DFT results

Rh5Ti (100) [#65] (5.7 Å film) was studied in r²SCAN+D3(BJ), where its surface energy equals 3.19 J/m².
Within r2SCAN, a neutral O vacancy (6-fold site) in RuPbBa2O6 [#87] (30-atom cell) is found to have an electronic density of states near the Fermi level (within about 0.4 eV) of 0.129 states/eV per atom, a spin polarisation near the Fermi level of 42.48 %, a net magnetic moment of the simulation cell (spin only) of 8.597 μ_B and a highest spin moment of any atom of 1.791 μ_B.
Within PBEsol, Zr at the La position (site 1 of 2) in IrLa2Ca [#160] (1 in 14) is found to have an a-axis length of 4.141 Å, a c lattice constant of 28.19 Å, a mean dopant-site bond length (CN = 3) of 2.613 Å and a ΔV/V (per-atom volumes) of -1.950 %.
Within r²SCAN+SOC, a neutral Zn vacancy in ZnCu2Zr2 [#127] (30-atom cell) is found to have an electronic density of states near the Fermi level (within about 0.4 eV) of 0.877 states/eV per atom.